Simulation summary

Pd₂Au₂Al (I4/mmm), (001) surface plane, 9.0 Å film
functional: HSE06
work function: 4.80 eV

ZrAuGa (F4̄3m), (110) surface plane, 17.6 Å film
functional: PBEsol
surface formation energy: 1.93 J/m2

YRh₂GaSi (P4/nmm), Zr_Y center, 1 in 8
functional: rev-vdW-DF2
DOS within ~0.4 eV of EF: 0.498 states/eV per atom

ordered Hf₀.₂₅Zr₀.₇₅P (Pm3̄m), As_P center (next to 2 Hf and 4 Zr), 1 in 16
functional: r²SCAN
unit-cell edge length a: 5.286 Å
average distance from the dopant site to its 6 nearest neighbors: 2.726 Å
volumetric strain based on volume per atom: 0.637 %

Hf₃Pt₂Se₁₀ (C2/m)
functional: EV93
remark: doubtful
average electronic part of the relative permittivity: 11.22
long-wavelength refractive index n∞ averaged over polarisation directions: 3.350

MgSc₂SnSi (Pmc2₁)
functional: WC
DOS within ~0.4 eV of EF: 0.464 states/eV per atom
ΔE_mix vs. P4/mbm MgSc₂Sn₂ and P4/mbm MgSc₂Si₂: 31.60 meV/atom

Fe₃Pd₅ (P4/mmm), (110) surface plane, 3.8 Å film
functional: HSEsol
remark: doubtful: it includes the strain energy of another functional's geometry
surface formation energy: 1.82 J/m2

Ba₂ZnO₂Cl₂ (C2/m), Cd_Zn center, 1 in 6
functional: SevenNet-0+D3(BJ) (machine-learned potential)
energy of substitution: 0.76 eV

La₂TaNbO₈ (P2), Zr_La center (site 1 of 2), 1 in 4
functional: GAM
remark: doubtful
energy of substitution: 2.90 eV

La₂Ni₄AlP₃ (P4̄m2), Al_P× center (4-fold site), 30-atom cell, from the pure elements
functional: HSE06
remark: doubtful: it includes the strain energy of another functional's geometry
E_form: 0.66 eV

CoAl₅ (I4/mcm), V_Al× center (9-fold site), 24-atom cell
functional: PBEsol+DMFT
largest persistent d-electron local moment in the paramagnet: 0.065 Bohr magnetons
maximum short-time (τ = 0) d-shell moment: 1.320 Bohr magnetons

La6Rh2CoPt (R3), Pd substituting for Rh (next to 1 Co and 6 La), 1 in 8
functional: r²SCAN
DOS within ~0.4 eV of EF: 0.720 states/eV per atom

LuHOSe (P21/m), (100) surface, 5.1 Å film
functional: PBEsol
E_vac − E_VBM: 5.32 eV

In₄TeSe₂S (Pm)
functional: rev-vdW-DF2
bulk modulus: 24 GPa

Ca₆ZrSe₈ (Fm3̄m), V_Se× center (6-fold site), 30-atom cell
functional: LDA
total magnetic moment per cell: 0.000 Bohr magnetons
max. atomic spin moment ms: 0.000 Bohr magnetons

FeCo₃ (R3̄m), (112̄0) surface plane, 7.4 Å film
functional: PBEsol
surface formation energy: 2.86 J/m2

μ-phase Ta₆Ni₇, (101̄1) surface plane, 4.1 Å film
functional: r²SCAN
work function: 4.21 eV

Sc₂Ni₆B (Fm3̄m), (111) surface plane, 4.3 Å film
functional: HSE06
DOS within ~0.2 eV of EF: 0.269 states/eV per atom

MnFe2Pd4Ni5 (P4/mmm)
functional: HSE06
formation enthalpy: -0.29 eV/atom

Zr₂Ge (P6̄2m)
functional: PBEsol
bulk modulus: 130 GPa

Gd₂Tl (P6₃/mmc), (112̄0) surface plane, 5.4 Å film
functional: PBEsol
surface formation energy: 0.88 J/m2

MgZn6O7 (R3), neutral Zn vacancy (site 1 of 2), 28-atom cell, from the pure elements
functional: HSE06
remark: doubtful: it includes the strain energy of another functional's geometry
E_form: 7.24 eV

In2Ga5P7 (Cm), Hf substituting for In (site 2 of 2), 1 in 4
functional: PBEsol
remark: doubtful: it relaxed to a cell whose proportions differ from the given one's by over 8%
total magnetic moment per cell: 0.252 Bohr magnetons
max. atomic spin moment ms: 0.074 Bohr magnetons

NiAl₂O₄ (nickel(II) aluminate) (I4₁/amd)
functional: N12
DOS within ~0.4 eV of EF: 0.430 states/eV per atom
degree of spin polarisation around EF: -99.86 %
max. atomic spin moment ms: 1.510 Bohr magnetons